With r2SCAN+rVV10, we obtain for Sn(NMe2)4 adsorbed on hydroxylated wurtzite ZnO(0001), with 5.6 bridging OH per nm² (undissociated, 0.92 molecules/nm²) (remark: the slab has an unscreened polarization field; a bond of the surface opens) a deformation energy of the surface of 1.71 eV, a deformation energy of the adsorbate of 1.40 eV, an interaction energy of the deformed adsorbate and surface of -5.97 eV and a nonlocal dispersion term of the adsorption energy of -1.01 eV.

With r2SCAN+rVV10, we obtain for a Cl atom (in Cl3W; bonded to W; accepting an H bond from O; one of 3 alike) of the adsorbed product of the step O-H* + O-WCl4* → (O)2WCl3* + HCl (earlier: WCl5 binds at O-H and loses Cl as HCl) on hydroxylated α-Al2O3(0001), with 15.3 bridging OH per nm² (coverage 0.73 per nm²) (remark: the product may have lower forms) a bond length Cl-W of 2.42 Å, a hydrogen-bond length from H to its acceptor (accepted from O) of 2.12 Å and a height above the adsorbate-free surface's top heavy atom of 2.6 Å.

Calculations on an O atom (of a hydroxyl; neighbours Ga at 1.87 Å (which has 4 O), In at 2.26 Å (5 O), In at 2.45 Å (5 O); H at 1.032 Å; 1.03 Å from the defect) at interstitial H (charge -1; as a hydroxyl; nearest metals Ga at 2.3 Å, Ga at 2.4 Å, In at 2.7 Å, In at 2.8 Å and In at 3.0 Å) in amorphous In-Ga-Zn oxide (In:Ga:Zn = 2:3:1) with LAK on r2SCAN geometries (remark: such values missed their lab check; a learned potential made the glass; metals trap two of the electrons, and in HSE06 such forms are almost never as stable as charge +1; includes a lasting rearrangement of the glass) yield a quadrupole coupling C_Q of ¹⁷O of 3.80 MHz and a field-gradient asymmetry η of 0.74.

With r2SCAN, we obtain for an In atom (neighbours O at 2.11, 2.12, 2.13 and 2.25 Å; H at 1.82 Å; nearest metal Zn at 3.19 Å; 1.82 Å from the defect) at an O vacancy holding one H (charge +1; as H on metal; the missing O was bonded to 4 In; nearest metals In at 1.9 Å, In at 2.4 Å, In at 2.4 Å, In at 2.8 Å and Zn at 3.5 Å) in a-InZnO (In:Zn = 2:1) (remark: such values missed their lab check, which had only other elements; a learned potential made the glass) a quadrupole coupling C_Q of ¹¹⁵In of -117 MHz and a field-gradient asymmetry η of 0.70.

With PBEsol on r2SCAN geometries, we obtain for B on Ti's site in amorphous Ti42Si8N50 (mean over sites) (remark: not checked against measurements; a learned potential made the glass; some hops don't start from their lowest state; sites were chosen for an easy hop of the host's atom) a barrier to hop into a neighbouring Ti vacancy of 0.53 eV.

With ωB97X-D3(BJ), we obtain for the pre-reaction complex of the gas-phase ligand exchange AlH(C₂H₅)₂ + BH₃ → AlH₂(C₂H₅) + BH₂CH₂CH₃ (multiplicity = 1) a Al-C distance (bond that the reaction breaks) of 1.95 Å, a Al-C Mayer bond order (bond that the reaction breaks) of 1.08, a B-H distance (bond that the reaction breaks) of 1.28 Å, a B-H Mayer bond order (bond that the reaction breaks) of 0.54, a Al-H distance (bond that the reaction forms) of 1.77 Å and a Al-H Mayer bond order (bond that the reaction forms) of 0.41.

Calculations on an In atom (bonded to 6 O at 2.12 to 2.53 Å) in amorphous phase of In-Ga-Zn-O with 3:1:1 cation stoichiometry (defect-free quenched configuration #7) with LAK on r2SCAN geometries (remark: such values missed their lab check, which had only other elements; a learned potential made the glass) yield a quadrupole coupling C_Q of ¹¹⁵In of 212 MHz.

With RPBE on rescaled r2SCAN geometries, we obtain for an isolated 3.08 nm thick (111) slab of Rh in Fm-3m (14 atomic planes, ordered array of 8 O adatoms per nm² on the upper surface) a density of states at the Fermi level (per atom of the conductor) of 1.44 states/(eV atom).

With ωB97X-D3(BJ), we obtain for gaseous LaCl2(NHtBu)⁻ (doublet, anion of: (tert-butylamido)dichlorolanthanum) a Hirshfeld charge on the La atom of 0.23 e, a Hirshfeld charge on each Cl atom of -0.43 e, a Hirshfeld charge on the tert-butylamido ligand of -0.37 e, a Hirshfeld spin population on the La atom of 0.91, a Hirshfeld spin population on each Cl atom of 0.01 and a Hirshfeld spin population on the tert-butylamido ligand of 0.07.

With HISS, we obtain for H interstitial near the Si(001) interface with HfSiO₄ (d = 3.7 Å into Si from interface 1, upper HfSiO₄/Si(001) face, 2-fold Si coordination for q = +1, 1-fold for q = -1) (remark: one site in one model; its depth differs with its charge; the same calculation in HSE06 missed its lab check) a transition level above valence band of Si (+1/-1) of 0.59 eV.

Calculations on the band of the O-H stretch of weakly hydrogen-bonded OH bonded to Si (2 modes per cell) at the reacting site after the step O-SiMe3* + HfCl4 → O-HfCl3* + SiMe3Cl (earlier: SiMe3(NMe2) binds at O-H and loses NMe2 as HNMe2) on OH-terminated α-cristobalite SiO₂(101) with 4.9 single Si-OH groups per nm² (supercell cross-section 1.6 nm²) with PBEsol (remark: not checked against measurements; the product may have lower forms) yield an infrared intensity (per cell, field normal to the surface) of 140 km/mol.

With r2SCAN, we obtain for an O atom (bonded to 2 Ga and 2 Zn; 3.00 Å from the defect) at interstitial H (charge -1; as H on metal; nearest metals Zn at 1.7 Å, Zn at 1.9 Å, Zn at 2.0 Å, Zn at 3.1 Å and Zn at 3.4 Å) in amorphous In-Ga-Zn oxide (In:Ga:Zn = 1:3:6) (remark: such values missed their lab check; a learned potential made the glass; usually not the lowest form at this charge; includes a lasting rearrangement of the glass) a quadrupole coupling C_Q of ¹⁷O of -2.16 MHz and a field-gradient asymmetry η of 0.31.

With DD-r2SCAN + one-dimensional multiphonon theory with HSE06 coupling, we obtain for N at an interstitial site in Hf1 O4 Zr1 in Pc (spin state with total moment 0 μB for defect charge -1 and 1 μB for defect charge -2) (remark: one charge is never the lowest (negative U); from an extrapolated curve; such values missed their lab check badly, and real capture can be far faster) a direct multiphonon capture cross-section at 300 K (electron capture at charge -1) of 9.3e-20 cm².

With r2SCAN, we obtain for an O atom (bonded to 1 In and 2 Ga; 2.88 Å from the defect) at interstitial H (charge +1; as a hydroxyl; nearest metals Ga at 2.3 Å, Ga at 2.5 Å, In at 2.5 Å, Ga at 2.6 Å and Ga at 3.0 Å) in a-InGaO (In:Ga = 1:5) (remark: not checked against measurements; a learned potential made the glass; without the cell's charged background, about 0.2 eV higher per unit of positive charge; with the core hole its sign may differ) an initial-state O 1s binding-energy shift (relative to its element's mean in the defect-free film) of -0.10 eV and an initial-state O 1s binding-energy shift (relative to the same atom without the defect) of -0.01 eV.

Calculations on the reaction Hf(NH2)F4* → HfF4* + NH2* on Hf/N-terminated HfN(100) with optB88-vdW//rev-vdW-DF2 (remark: this method puts whole depositions too far uphill) yield a reaction energy (each species adsorbed separately) of 1.01 eV.

Calculations on a Zn atom (neighbours O at 1.96, 2.00, 2.02 and 2.02 Å; nearest metal Zn at 3.07 Å) in a-InZnO (In:Zn = 1:5) (defect-free quenched configuration #6) with r2SCAN ΔSCF (remark: not checked against measurements; a learned potential made the glass) yield a core-level Zn 2p binding-energy shift (relative to its element's mean in the defect-free film) of -0.08 eV.